Sc2InAlN4 [C2/m], (010) slab, 4.8 Å film
functional: DFT-LDA
ionization potential: 3.93 eV

HfSSe [P3m1], 2D sheet, 5 layers
functional: HSE06@PBE
remark: doubtful
ionization potential: 6.16 eV